Within optB88-vdW//rev-vdW-DF2, the (201) surface of CoSi (P213) (outer planes as cut: Co/Co/Co/Co at depths of 0.0/0.2/0.6/0.7 Å) (remark: not checked against measurements) is found to have a work function of 4.63 eV. In experiments on CoSi (P213), the work function is 4.87 eV (polycrystal). Within DFT-LDA, Y+Ta co-substituted ZrO2 with the tetragonal P42/nmc structure (cation-site fractions: 6.25% Y, 6.25% Ta) (lattice-matched to the polar phase's (001) plane under -2% biaxial strain, own minimum-energy orientation, cation disorder from a single Zr28Y2Ta2O64 SQS) (remark: not checked against measurements) is found to have a pseudocubic lattice parameter, shortest axis of 4.923 Å, a second-longest pseudocubic lattice parameter of 5.096 Å and a max(apc, bpc, cpc) of 5.112 Å. A surface Si atom (bonded to 2 Ge, and to 2 O of the adsorbate; 4.3 Å below the adsorbate-free surface's top heavy atom) beside reacted O3 (split into 3 × O (on Si)) on Si0.5Ge0.5(100) with Si–OH and Ge–H on every dimer, alternating sides along the dimer row (surface coverage 0.82 nm⁻²) was studied in r2SCAN ΔSCF on r2SCAN+rVV10 geometries (remark: one random arrangement of the alloy; other products may be lower), where its Si 2p3/2 binding energy (referenced to the vacuum level of the adsorbate-free surface, calibrated to one measured line) equals 105.01 eV, its Si 2p3/2 relative binding energy (substrate line set to zero) equals 1.37 eV, its initial-state contribution to the Si 2p3/2 core-level shift relative to the substrate peak equals 0.67 eV and its final-state (screening) contribution to the Si 2p3/2 binding energy shift from the substrate line equals 0.70 eV. An O atom (bonded to 1 In and 2 Ga at 1.83 to 2.21 Å) in a-InGaZnO4 cooled at a rate of 3 × 10¹² K/s (defect-free, melt-quenched sample 7) was studied in HSE06 on r2SCAN geometries (remark: such values missed their lab check; a learned potential made the glass), where its ¹⁷O QCC (C_Q) equals 5.47 MHz. Within r2SCAN+rVV10, the ligand transfer F* + Si(CH3)3(NMe2) → NMe2* + SiF(CH3)3, which hands NMe2 to a top In atom (originally bonded to 3 O and 3 F) on surface-fluorinated bixbyite In2O3(111) (F coverage: 3.4 atoms/nm²) (surface area of 1.78 nm² per cell) (remark: the product has a lower form) is found to have a change in zero-point energy from the separated reactants to the separated products of 0.00 eV. Within rev-vdW-DF2//r2SCAN+rVV10, pentakis(dimethylamido)tantalum adsorbed on a full inhibitor layer of acetylacetone (enol) (bound by Hacac → C5H7O2* + ½ H2; 2.7 per nm²), less one molecule per cell, on bare Cu(111) (1.48 nm² cell) (remark: not checked against measurements) is found to have a molecular E_ads, negative for exothermic adsorption of -0.81 eV. Within ωB97X-D3(BJ), the gas-phase reaction MoCl5 + Si(OH)(CH3)(OSiH3)2 → Mo(OSi(CH3)(OSiH3)2)Cl4 + HCl (second reactant: a molecular model of a silanol beside a methyl; surface modeled: a low-k organosilicate) is found to have a distance between the Mo and Cl atoms of the reacting bond in the first reactant of 2.28 Å, a first-reactant Mayer bond order for the Mo–Cl bond that undergoes reaction of 1.13, a Hirshfeld partial charge on the Mo atom of the first reactant of 0.65 e, a length of the reacting H–O bond in the second reactant of 0.96 Å and a Mayer bond index for the H-O bond that reacts in the second reactant of 0.93. Within r2SCAN+rVV10, the reaction NH2* + H* → NH3(g) (recombinative desorption) at two neighbouring top atoms (Ga-NH2 and Ga-H) on otherwise H-terminated GaN(0001) under +1.5% in-plane strain (3/4 ML H, 1.08 nm² supercell) is found to have a Bader charge of the reacting H atom at the transition state of 0.10 e and a Bader charge of the reacting N atom at the transition state of -1.20 e. Within ωB97M-V without VV10//ωB97X-D3(BJ), gaseous TiCl(NH2)2 (name: diamidochlorotitanium) is found to have a total dipole moment of 3.19 D. The hydrogen–vacancy complex (H_i–V_Be) in wurtzite beryllium monoxide (charge-state-specific ground-state geometry) was studied in hybrid DFT (HSE06) (remark: not checked against measurements), where its trap level Et − Ev (1+/0) equals 0.88 eV, its ∂(ε(+1/0) − E_VBM)/∂P equals -6 meV/GPa and its pressure coefficient of the (+1/0) transition level relative to the conduction band, as depth below the CBM equals 56 meV/GPa. the gas-phase dissociation TiH2F → TiH2 + F was studied in PBE0-D3(BJ)//ωB97X-D3(BJ) (remark: not checked against measurements), where its 0 K bond dissociation energy equals 6.16 eV. Y- and Ta-codoped o-HfO2 (Pca2₁), Y at 3.12% and Ta at 3.12% of the cation sublattice (σ = 0, single SQS configuration, Hf30YTaO64) was studied in r2SCAN+rVV10, where its Z*(Y), mean equals 4.01 e, its Z*(Hf), mean equals 5.21 e, its Z*(Ta), mean equals 6.19 e and its Z*(O), mean equals -2.60 e.